First-principles data

Ca$_{3}$Pt$_{2}$In$_{3}$(10$\bar{1}$0) surface (#189), 6.4 Å film
functional: vdW-DF-cx
remark: doubtful
DOS near E$_{F}$ (about ±0.2 eV): 0.764 states/eV per atom